Simulation summary

* Ga2ZnRu4Fe (P4/mmm, no. 123): DFT (r2SCAN) stiffness coefficient c11 391 GPa, stiffness coefficient c12 106 GPa, stiffness coefficient c13 182 GPa, stiffness coefficient c33 312 GPa, stiffness coefficient c44 143 GPa, stiffness coefficient c66 65.9 GPa